Compound; Case; Method; Remark; Result
amorphous Ga-Zn-O with Ga:Zn = 2:1; "O atom (bonded to 2 Ga and 1 Zn; 3.19 Å from the defect) at interstitial H (charge +1; as a hydroxyl; nearest metals Ga at 2.4 Å, Zn at 2.5 Å, Ga at 2.5 Å, Ga at 2.6 Å and Zn at 3.3 Å)"; r²SCAN; "such values missed their lab check; a learned potential made the glass"; "quadrupole coupling C_Q of ¹⁷O 5.26 MHz; field-gradient asymmetry η 0.17"
amorphous phase of In-Ga-Zn-O with 1:3:6 cation stoichiometry; "O atom (bonded to 1 In, 1 Ga and 1 Zn; 3.73 Å from the defect) at an O vacancy with one H 2.9 Å away (charge -1; as H on metal; the missing O was bonded to 1 Ga and 2 Zn; the metals nearest to the vacant site are Ga at 1.5 Å, Zn at 1.7 Å, Zn at 1.8 Å, Zn at 2.7 Å and Ga at 3.3 Å)"; LAK on r2SCAN geometries; "such values missed their lab check; a learned potential made the glass; metals trap two of the electrons, and in HSE06 such forms are almost never as stable as charge +1"; quadrupole coupling C_Q of ¹⁷O 4.50 MHz
amorphous In-Zn-O with In:Zn = 1:2; "O atom (bonded to 2 In and 2 Zn; 3.84 Å from the defect) at interstitial H (charge -1; as a hydroxyl; nearest metals Zn at 2.3 Å, Zn at 2.4 Å, In at 2.8 Å, Zn at 3.0 Å and In at 3.0 Å)"; r²SCAN; "such values missed their lab check; a learned potential made the glass; it may ionize in a larger cell; metals trap two of the electrons, and in HSE06 such forms are almost never as stable as charge +1; the sign means little, as η is near 1"; "quadrupole coupling C_Q of ¹⁷O 2.11 MHz; field-gradient asymmetry η 0.94"
amorphous Ga-Zn-O with Ga:Zn = 1:1; "O atom (bonded to 1 Ga and 2 Zn; 3.46 Å from the defect) at an O vacancy holding one H (charge +1; as H on metal; the missing O was bonded to 2 Ga and 2 Zn; nearest metals Ga at 1.8 Å, Ga at 2.1 Å, Zn at 2.4 Å, Zn at 2.4 Å and Zn at 3.5 Å)"; r²SCAN; "such values missed their lab check; a learned potential made the glass"; "quadrupole coupling C_Q of ¹⁷O 5.13 MHz; field-gradient asymmetry η 0.42"
amorphous InGaZnO4 of low density (5.53 g/cm³); "O atom (bonded to 2 Ga and 1 Zn; 3.47 Å from the defect) at interstitial H (charge +1; as a hydroxyl; nearest metals In at 2.7 Å, In at 2.8 Å, In at 3.0 Å, Ga at 3.2 Å and Ga at 3.3 Å)"; LAK on r2SCAN geometries; "such values missed their lab check; a learned potential made the glass; includes a lasting rearrangement of the glass"; quadrupole coupling C_Q of ¹⁷O 5.09 MHz
amorphous In-Zn oxide (In:Zn = 2:1); "O atom (bonded to 3 In and 1 Zn; 3.89 Å from the defect) at interstitial H (charge -1; as a hydroxyl; nearest metals Zn at 2.4 Å, In at 2.5 Å, Zn at 2.8 Å, Zn at 2.8 Å and Zn at 2.9 Å)"; HSE06 on r2SCAN geometries; "such values missed their lab check; a learned potential made the glass; it may ionize in a larger cell; metals trap two of the electrons, and in HSE06 such forms are almost never as stable as charge +1; includes a lasting rearrangement of the glass; the sign means little, as η is near 1"; quadrupole coupling C_Q of ¹⁷O 1.90 MHz
amorphous phase of In-Ga-Zn-O with 2:3:1 cation stoichiometry; O atom (bonded to 3 Ga at 1.86 to 2.10 Å), sample 4, generated by quenching, no defect introduced; r2SCAN with semicore states; "such values missed their lab check; a learned potential made the glass; the sign means little, as η is near 1"; quadrupole coupling C_Q of ¹⁷O 3.95 MHz
amorphous phase of In-Ga-Zn-O with 3:1:1 cation stoichiometry; "O atom (bonded to 3 In and 1 Ga; 3.13 Å from the defect) at an O vacancy holding one H (charge -1; as H on metal; the missing O was bonded to 2 In and 2 Zn; nearest metals Zn at 1.7 Å, Zn at 1.9 Å, In at 2.4 Å, Zn at 2.5 Å and Ga at 3.2 Å)"; HSE06 on r2SCAN geometries; "such values missed their lab check; a learned potential made the glass; it may ionize in a larger cell; metals trap two of the electrons, and in HSE06 such forms are almost never as stable as charge +1; includes a lasting rearrangement of the glass; the sign means little, as η is near 1"; quadrupole coupling C_Q of ¹⁷O 3.03 MHz